When the (001) surface of PdPtSi (C2/m, No. 12) is calculated with PET-MAD, the ETS for CO2 dissociation (relaxed and evaluated with an ML potential) is 0.73 eV, the adsorption energy of intact CO2 from a machine-learned potential, with geometries optimized by the same potential is -0.28 eV and the dissociative adsorption energy of CO2 with fragments on neighboring sites, relaxed and evaluated with a machine-learned potential is 0.07 eV.